Calculated properties

r2SCAN on HSE06 geometries gives a pair made of scandium incorporated on the zirconium sublattice and scandium incorporated on the zirconium sublattice in monoclinic zirconia (P2_1/c) (defect charge -1, electron spin 1/2, point symmetry ~C1) (remark: this charge is never the stable one) an integrated spin density summed over all O sites of 1.04 electrons, an integrated spin density summed over all Sc sites of -0.02 electrons and an integrated spin density summed over all Zr sites of -0.02 electrons.

DD-PBE0 on HSE06 geometries gives Pd on Zn's site in wurtzite ZnO (P63mc) (charge +2, spin 1, about C3v symmetry) an integrated spin density summed over all O sites of 1.02 electrons, an integrated spin density summed over all Pd sites of 0.93 electrons and an integrated spin density summed over all Zn sites of 0.05 electrons.